H-terminated Si(100)-(2×1), one H per surface dimer atom, reaction Si-H* + MoO2Br2 → Si-Br* + MoHO2Br, 1.18 nm² cell | optB88-vdW//r2SCAN+rVV10 (remark: r2SCAN+rVV10 missed its lab check on barriers) | E_a from the adsorbed state: 1.01 eV | transition-state energy relative to the separated reactants: 0.45 eV
methyl-functionalized amorphous SiO2 (model of SiOCH) with 2.8 Si-CH3/nm² and 1.4 OH/nm², reaction Hthd → thd* + H* (by O-H scission, opening one of the surface's Si-O bonds; Hthd = 2,2,6,6-tetramethyl-3,5-heptanedione (enol)), 1.45 nm² cell | HSE06-D3(BJ)//r2SCAN+rVV10 (remark: r2SCAN+rVV10 missed its lab check on barriers; one patch of a glass that a learned potential made; the slab may have a lower form) | E_a from the adsorbed state: 1.68 eV | transition-state energy relative to the separated reactants: 0.52 eV
bare Si(001)-2×1 surface with one Ge atom buried just below the reaction site, reaction GeH4(g) → GeH3* + H* (dissociative adsorption) at the two atoms of one dimer (bare Si and bare Si), 2.36 nm² cell | r2SCAN+rVV10 (remark: this method missed its lab check on barriers) | activation barrier from the adsorbed state: 0.32 eV | transition-state energy relative to the separated reactants: -0.15 eV | reverse activation barrier E_a(rev): 2.28 eV
β-Si3N4(0001) with surface group densities of 6.0 nm⁻² for NH2 and 6.0 nm⁻² for NH, etch step (*N)2(*NH)SiF + H2S(g) → (*N)2SiF(SH)···*NH2 (H2S adding across the Si-N back bond (to *NH)), 1.50 nm² cell | RPBE//r2SCAN+rVV10 (remark: r2SCAN+rVV10 missed its lab check on barriers) | energy barrier from the adsorbed reactants to the transition state: 1.64 eV | transition-state energy relative to the separated reactants: 1.65 eV | ΔE‡_rev (from an intermediate): 0.67 eV | overall forward barrier (maximum energy rise between any two states in reaction order): 1.67 eV